MgCu2-type ZrW$_{2}$, -3.6% (001) biaxial strain by PBE → electronic density of states near the Fermi level (within about 0.2 eV) 0.470 states/eV per atom, strain-induced change in total energy 50.08 meV/atom, mean biaxial stress (tension positive) -12.36 GPa
CdHgAsCl in P3m1, trigonal by PBE+D3(BJ) → electronic density of states near the Fermi level (within about 0.2 eV) 0.161 states/eV per atom, average Fermi velocity 3.627 10⁵ m/s
TaAs in P6$_{3}$/mmc, hexagonal by r2SCAN → electronic density of states near the Fermi level (within about 0.2 eV) 0.321 states/eV per atom, average Fermi velocity 3.525 10⁵ m/s, Voigt–Reuss–Hill shear modulus 104.1 GPa, Hill Young's modulus E$_{H}$ 262.2 GPa, relative energy vs. the I41md polymorph 104.9 meV/atom, isotropic Poisson ratio (VRH) 0.259
CsCl-type AlRu by r2SCAN → electronic density of states near the Fermi level (within about 0.2 eV) 0.760 states/eV per atom, average Fermi velocity 5.824 10⁵ m/s
RuNbO$_{4}$ in Cmmm, orthorhombic, +2% (001) biaxial strain by r2SCAN → electronic density of states near the Fermi level (within about 0.2 eV) 0.373 states/eV per atom, near-E$_{F}$ spin polarization -65.97 %, maximum spin magnetic moment on a single atom 1.030 Bohr magnetons
HgCdS$_{2}$ in P4/mmm, tetragonal by r2SCAN → electronic density of states near the Fermi level (within about 0.2 eV) 0.195 states/eV per atom, average Fermi velocity 4.836 10⁵ m/s
body-centered tetragonal Sn in I4/mmm, tetragonal by WC+SOC → electronic density of states near the Fermi level (within about 0.2 eV) 0.559 states/eV per atom, average Fermi velocity 14.45 10⁵ m/s
Sn$_{4}$SiC$_{3}$ in Pmm2, orthorhombic by rVV10 → electronic density of states near the Fermi level (within about 0.2 eV) 0.375 states/eV per atom
K$_{4}$Cd$_{2}$CS$_{2}$ in P4/mmm, tetragonal, pressurized to 1 GPa by r2SCAN → electronic density of states near the Fermi level (within about 0.2 eV) 0.451 states/eV per atom
Cr$_{6}$GaPb in Pm-3, cubic by PBE → electronic density of states near the Fermi level (within about 0.2 eV) 0.784 states/eV per atom
Sr2HfRuO6 in P4/mmm, at 2 GPa by SCAN (remark: doubtful) → electronic density of states near the Fermi level (within about 0.2 eV) 0.457 states/eV per atom, near-E$_{F}$ spin polarization 4.16 %, maximum spin magnetic moment on a single atom 0.110 Bohr magnetons
Cu$_{2}$Al$_{3}$ in P-3m1, trigonal, +1.6% (0001) biaxial strain by PBE → electronic density of states near the Fermi level (within about 0.2 eV) 0.292 states/eV per atom, strain-induced change in total energy 5.619 meV/atom, mean biaxial stress (tension positive) 3.497 GPa
TaLi2 in Cmmm by PBE → electronic density of states near the Fermi level (within about 0.2 eV) 0.529 states/eV per atom
Pt$_{2}$Ni$_{2}$SiGe$_{3}$ in Pm, monoclinic, +1% strain along the [001] axis, no transverse cell relaxation by RPBE → electronic density of states near the Fermi level (within about 0.2 eV) 0.369 states/eV per atom
TaWC in P3m1, trigonal, in the HfWC lattice by PBEsol → electronic density of states near the Fermi level (within about 0.2 eV) 0.362 states/eV per atom, average Fermi velocity 6.537 10⁵ m/s, Voigt–Reuss–Hill shear modulus 136.8 GPa, Hill Young's modulus E$_{H}$ 338.0 GPa, C$_{11}$ 450.6 GPa, C$_{12}$ 93.20 GPa
ZrTi$_{4}$N$_{5}$ in C2/m, monoclinic, uniaxially strained by -2% along [010] by LDA → electronic density of states near the Fermi level (within about 0.2 eV) 0.391 states/eV per atom